Computed values

Formula	Space group	System	Method	Remark	Result
amorphous indium gallium oxide with an atomic In:Ga ratio of 1:2	-	O atom (bonded to 1 In and 2 Ga; 3.83 Å from the defect) at an O vacancy (charge 0; the missing O was bonded to 1 In and 2 Ga; nearest metals Ga at 1.6 Å, In at 1.7 Å, Ga at 1.9 Å, Ga at 3.0 Å and Ga at 3.4 Å)	r²SCAN	not checked against measurements; a learned potential made the glass; with the core hole its sign may differ	ΔEB(O 1s, initial state) with respect to the pristine-film O average -0.69 eV; initial-state oxygen 1s core-electron binding energy minus that of the same atom without the defect -0.13 eV
shorted metal-ferroelectric-metal structure of Pca2_1 HfO2(001) with W(110) as top and bottom electrodes	-	8 cation planes thick, bcc W strained to fit the film, abrupt single-domain model, polarization counted from cubic fluorite, with 1/2 O removed and 1/2 N added for each outermost cation at its top interface, polarized toward the top interface, at the interface that the polarization points toward	r²SCAN+rVV10	not checked against measurements; the film reconstructed here	areal density of contacts between nitrogen in the film and tungsten in the electrode 11.5 per nm²; smallest interatomic separation between film-side N and electrode-side W 2.09 Å; average N(film)–W(electrode) bond length 2.17 Å; areal density of contacts between oxygen in the film and tungsten in the electrode 6.4 per nm²; smallest interatomic separation between film-side O and electrode-side W 2.17 Å; average O(film)–W(electrode) bond length 2.20 Å
In-Ga-Zn oxide (amorphous, 1:3:2 metal atomic ratio)	-	12 In atoms, defect-free, quenched sample 6	r²SCAN	not checked against measurements; a learned potential made the glass	average initial-state chemical shift in In 1s binding energy for the 6 sites that are 5-fold coordinated by oxygen, referenced to the mean over all indium sites 0.13 eV; average initial-state chemical shift in In 1s binding energy for the 6 sites that are 6-fold coordinated by oxygen, referenced to the mean over all indium sites -0.13 eV
2H-MoSe2 (P63/mmc) with I on 1% of the Se sites (3.2×10²⁰ cm⁻³)	-	bulk layered crystal, periodic array of neutral dopants, at the undoped r2SCAN+rVV10 lattice, no spin-orbit coupling	r²SCAN on r²SCAN+rVV10 geometries	the same calculation in HSE06 missed its lab check	electron optical mass parallel to c for the rigid-band host at equal carrier concentration 0.583 m_e; rigid-band optical mass m*_opt perpendicular to c of the undoped crystal at matched electron density 0.670 m_e
amorphous gallium zinc oxide with an atomic Ga:Zn ratio of 1:1	-	Ga atom (bonded to 4 O; to 5 O without the defect; 3.09 Å from the defect) at an O vacancy holding one H (charge +1; as H on metal; the missing O was bonded to 1 Ga and 3 Zn; nearest metals Ga at 1.9 Å, Zn at 2.1 Å, Zn at 2.7 Å, Ga at 2.8 Å and Zn at 3.1 Å)	HSE06 on r²SCAN geometries	such values missed their lab check; a learned potential made the glass	nuclear quadrupole coupling constant C_Q of ⁷¹Ga 25.8 MHz
monoclinic HfO2	P21/c	K on Hf's site	HSE06	the host's gap may be too narrow	(0/+1) thermodynamic transition level above the valence band edge 0.87 eV
the gas-phase protolysis Mo(CH3O)Cl3 + CH3OH → Mo(CH3O)2Cl2 + HCl	-	-	transition-state theory with Eckart tunneling on PBE0-D3(BJ)//ωB97X-D3(BJ)	the same calculation in ωB97M-V missed its lab check on rates; overstated, as the saddle lies below the reactants	log₁₀ of the second-order rate constant (cm³ molecule⁻¹ s⁻¹) in the infinite-pressure limit at 100 °C -13.4; log₁₀ of the second-order rate constant (cm³ molecule⁻¹ s⁻¹) in the infinite-pressure limit at 200 °C -13.5; log₁₀ of the second-order rate constant (cm³ molecule⁻¹ s⁻¹) in the infinite-pressure limit at 300 °C -13.7; log₁₀ of the second-order rate constant (cm³ molecule⁻¹ s⁻¹) in the infinite-pressure limit at 400 °C -13.8
amorphous gallium zinc oxide with an atomic Ga:Zn ratio of 1:2	-	Zn atom (bonded to 4 O at 1.90 to 2.07 Å), defect-free, quenched sample 5	r²SCAN with semicore states	such values missed their lab check; a learned potential made the glass	QCC C_Q for Zn-67 24.7 MHz
low-cristobalite SiO2(101) carrying 4.9 single (Q³) SiOH groups per 100 Å²	-	reaction O-BH2* + NH3 → O-BH(NH2)* + H2 (co-reactant's ligand exchange; following O-H* + BH3 → O-BH2* + H2; the grafted B is bonded to one O of the surface), 1.63 nm² cell	rev-vdW-DF2//r²SCAN+rVV10	r2SCAN+rVV10 missed its lab check on barriers	reaction barrier with respect to the adsorbed initial state 0.98 eV; TS energy relative to isolated reactants -0.30 eV; backward activation energy from the adsorbed product complex 1.10 eV
C1 Si1	F-43m, No. 216	substitutional Ge on the Si site at the C core of the Lomer edge dislocation, Burgers vector 1/2⟨110⟩, line along ⟨110⟩, glide plane (001), core structure: 5/7 ring, one defect per 12.3 Å of line	HSE06 on r²SCAN geometries	not checked against measurements; the crystal between the cell's cores is strongly sheared	thermodynamically stable defect charge state at the core, midgap Fermi level 0.00 e; stable q (bulk site, EF − EV = Eg/2) 0.00 e
boron and yttrium co-doped zinc blende AlN, 4.17 at.% B and 4.17 at.% Y on the cation sublattice	-	stress-free, one quasi-random Al44B2Y2N48 cell	HSE06 on r²SCAN+rVV10 geometries	this method missed its lab check	theoretical band gap Eg (counting any defect levels) 4.18 eV
the reaction BH3* → BH2* + H* on Ir(111) precovered with 1.9 acac per nm²	-	1.61 nm² cell, acac: acetylacetonate	harmonic transition-state theory on RPBE//rev-vdW-DF2	the saddle is mainly another motion than the bond's breaking; further bonds break past the saddle	log₁₀ of the forward rate constant kf (s⁻¹) at 200 °C 13.0; log₁₀ of the forward rate constant kf (s⁻¹) at 300 °C 13.1; log₁₀ of the forward rate constant kf (s⁻¹) at 400 °C 13.1; log10 of the backward rate constant in site⁻¹ s⁻¹ at 300 °C and unit coverages 12.0
β-Si3N4(0001) with 6.0 NH and 6.0 Si-H per nm²	-	etch step (*N)2(*NH)SiH + HF(g) + HF(g) → (*N)2SiHF···*NH2 + HF(g) (HF adding across the Si-N back bond (to *NH), with a second HF as the proton's relay), 1.50 nm² cell	HSE06-D3(BJ)//r²SCAN+rVV10	r2SCAN+rVV10 missed its lab check on barriers	activation energy Ea with respect to the adsorbed reactant state 0.66 eV; TS energy relative to isolated reactants -0.29 eV; backward barrier from the surface-bound products 0.12 eV; overall activation barrier including desorption (largest uphill energy difference from any state to a later one) 1.03 eV
In-Ga-Zn oxide (amorphous, 2:3:1 metal atomic ratio)	-	O atom (bonded to 3 Ga; 2.81 Å from the defect) at an O vacancy holding one H (charge +1; as H on metal; the missing O was bonded to 2 In and 2 Ga; nearest metals Ga at 1.9 Å, Ga at 2.2 Å, In at 2.4 Å, In at 2.4 Å and Zn at 3.5 Å)	HSE06 on r²SCAN geometries	such values missed their lab check; a learned potential made the glass; the sign means little, as η is near 1	¹⁷O quadrupole coupling constant (C_Q) 4.65 MHz
La,V co-doped antipolar orthorhombic Pbca ZrO2 with 6.25% La and 6.25% V on the cation sites	-	stress-free, one quasi-random Zr28La2V2O64 cell	r²SCAN	not checked against measurements	energy difference from the monoclinic phase, E − E_monoclinic 49.5 meV per formula unit
HfO2/SiO2 on Si(110)	-	Si dangling bond (backed by three Si, a centre of the Pb family) near the interface, 0.6 Å into the Si from interface 4, the lower (110) face of Si against SiO2	TASK	one site in one model; one charge is only metastable; the same calculation in HSE06 failed its lab check	energy of the +1/0 charge transition level above the valence-band maximum of silicon -0.34 eV
a free-standing (111) film of 6 cation layers cut from cubic (fluorite, Fm-3m) CeO2	-	1×2 cell, bare	one-shot HSE06 on r²SCAN+rVV10 orbitals and geometries	not checked against measurements; one-shot gaps come out too wide in this compound; the k-mesh can miss a band edge	electron affinity χ (two-surface average) 2.76 eV; theoretical band gap Eg (counting any surface states) 4.41 eV
In-Ga-Zn oxide (amorphous, 2:1:1 metal atomic ratio)	-	hydroxyl's O at interstitial H (charge +1)	r²SCAN with half a core hole	such values missed their lab check; a learned potential made the glass; some sites aren't minima in HSE06; some sites include a lasting rearrangement of the glass	mean O K-edge absorption centroid energy of the 7 O atoms bonded to 2 In and 1 Zn (window 528–548 eV, broadening 1 eV, energy scale calibrated to the measured peak of ZnO) 539.87 eV; O K-edge XAS centroid (528–548 eV, 1 eV broadening, calibrated to the measured ZnO peak, averaged over the 8 O sites bonded to 3 In) 539.82 eV; mean O K-edge centroid energy for O bonded to 1 In, 1 Ga and 1 Zn (4 sites, 528–548 eV window, 1 eV broadening, calibrated against the experimental ZnO peak) 540.28 eV; mean O K-edge absorption centroid energy of the 3 O atoms bonded to 1 In and 2 Zn (window 528–548 eV, broadening 1 eV, energy scale calibrated to the measured peak of ZnO) 540.05 eV; shift in the O K-edge absorption threshold from that of the same atom with no defect, average of 33 sites 2.05 eV; O K-edge XANES onset shift vs. the same atom without the defect (min of 33 sites) 0.96 eV
the reaction 3 Hf(N(CH3)2)4(g) + 4 NH3(g) → Hf3N4(s) + 12 CH3NCH2(g) + 12 H2(g)	-	-	rev-vdW-DF2	this method missed its lab check, putting depositions too far uphill	reaction energy without zero-point or thermal corrections 11.45 eV; reaction Gibbs energy at 200 °C with all gaseous species at partial pressures of 1 bar -2.25 eV; reaction Gibbs energy at 300 °C with all gaseous species at partial pressures of 1 bar -4.43 eV; reaction Gibbs energy at 400 °C with all gaseous species at partial pressures of 1 bar -6.64 eV
reaction Ni(CO)4* → Ni(CO)3* + CO* on Ni-terminated δ-Ni2Si(100) (axes b < a < c) precovered with 4.8 I per nm²	-	1.05 nm² cell	rev-vdW-DF2	this method missed its lab check on clean surfaces' barriers; the saddle has no imaginary mode on a rigid slab; the layer rearranges into a higher form than its reference, and a lower one may exist	Ea,app (from the gas-phase reactant) -1.95 eV
gas-phase ligand exchange Cu(acac)2 + SiH(CH3)3 → CuH(acac) + Si(CH3)3(OC(CH3)(CHC(CH3)(O)))	-	acac: acetylacetonate	ωB97M-V//ωB97X-D3(BJ)	not checked against measurements; the saddle lies below the separated products	ΔH‡(298 K) relative to separated reactants on the doublet surface 86.5 kJ/mol
Si2 V1	P6222, No. 180	P bound to the V vacancy	PBEsol on rescaled r²SCAN geometries	not checked against measurements	log₁₀(N_vac/N_host) for a trapped P fraction of 0.5 at T = 100 °C -45.7; log₁₀(N_vac/N_host) for a trapped P fraction of 0.5 at T = 400 °C -25.8; log₁₀(N_vac/N_host) for a trapped P fraction of 0.5 at T = 800 °C -16.6
Ru(0001) with hcp-site O at one-quarter-monolayer coverage in a (2×2) arrangement	-	band of the C-H stretch of CH2 bonded to C and two Ru (the lower in wavenumber of 2 such; one mode per cell) at the reacting site after the step ZnEt2 → ZnEt* + Et*, 1.0 nm² cell	PBEsol	such values missed their lab check in r2SCAN+rVV10; the product may have lower forms	wave number (harmonic) 2617 cm^-1
supported cluster of 4 manganese atoms on bare β-Mo2N(001)	-	lowest form found, unreacted with the surface	PBEsol	the same calculation in r2SCAN+rVV10 missed its lab check	binding energy per atom relative to isolated adatoms (positive = bound) 0.37 eV; per-atom atomization energy of the supported cluster, to free atoms and the bare surface 3.73 eV; fragmentation energy into adsorbed clusters of 2 and 2 atoms 1.33 eV